First-principles data

AgAuCuSbSe4 [P222]
functional: GGA-PBEsol
density: 7.700 g cm⁻³
mean nearest-neighbour distance: 2.567 Å
cell parameter a: 5.516 Å
b lattice parameter: 5.554 Å
c-axis lattice parameter: 5.673 Å
mean distance between the selenium site and the 4 closest atoms: 2.683 Å

intermetallic PdAl2 [Fm-3m]
functional: r²SCAN
cell parameter a: 5.897 Å
density: 5.194 g cm⁻³
mean nearest-neighbour distance: 2.554 Å
average distance between Pd and its 8 nearest neighbours: 2.554 Å

intermetallic VPtAl [F-43m]
functional: HSE12
remark: doubtful
hole effective mass mh* harmonically averaged over directions: 0.529 m_e

aluminum antimonide [P6_3/mmc], +1% biaxial strain in the (0001) plane
functional: GGA-PBEsol
relative change in the (0001) interplanar spacing: -1.079 %

intermetallic Zr4PtCu [Cmmm]
functional: HSE
density of states within about 0.2 eV of the Fermi energy: 0.589 states/eV per atom

stannous bromide [C2/m], on the lattice of SnCl2
functional: r2SCAN+rVV10
remark: without LO-TO splitting
highest-frequency Γ mode without LO–TO splitting: 177 1/cm

Mg2HfIn [P4/mmm]
functional: r²SCAN
cell volume per atom: 21.0 Å^3/atom

intermetallic Cu2Zn3 [R-3m]
functional: PET-MAD-S 1.6 (machine-learned potential)
remark: without LO-TO splitting
highest-frequency Γ mode without LO–TO splitting: 200 1/cm

calcium silver boride (CaAg3B) [P-6m2]
functional: MACE-MPA-0 (machine-learned potential)
bulk modulus B: 61 GPa

intermetallic La2Rh [P-3m1]
functional: N12
cell volume per atom: 32.4 Å^3/atom

B2 cesium hydride
functional: HSE
calculated lowest direct band-gap energy E_dir: 3.666 eV
lab value: CsH (Fm-3m): band gap 4.4 eV (at zero pressure)

intermetallic LaAu2AgGa2 [P-3m1]
functional: GGA-PBEsol
lowest zone-center optical phonon frequency (negative if imaginary): 50.43 1/cm
ab-plane electron-phonon resistivity at 300 K: 29.48 micro-ohm cm
phonon resistivity ρph parallel to c at T = 300 K: 101.6 micro-ohm cm
λ: 0.911
electronic MFP λe (T = 300 K): 3.964 nm